## interstitial H near the SiO2/Si(110) interface, within amorphous SiO2, 4.4 Å off interface 1, attached to 1 O in charge state q = +1, to 1 Si in charge state q = -1
DFT (r2SCAN) results
remark: one site in one model; shallow levels aren't counted; its rebonding leaves an atom further out short of a bond; its depth differs with its charge
thermodynamically stable charge state with the Fermi level at the Si valence band maximum: 1 e
equilibrium defect charge for the Fermi level at E_C of Si: -1 e